{"compound": "HfP2S6", "space_group": "Fdd2", "method": "r2SCAN", "average volume per atom [Å^3/atom]": 27.4}
{"compound": "GeBiSbTe4", "system": "sheet, +2% biaxial strain in its plane", "method": "PBE0@PBE", "remark": "doubtful", "electron affinity (EA) [eV]": 4.12}